Simulation summary

| compound | space group | functional | electron effective mass [electron masses] |
|---|---|---|---|
| ordered AlSb0.5As0.5 | P-4m2 | rSCAN | 0.15 |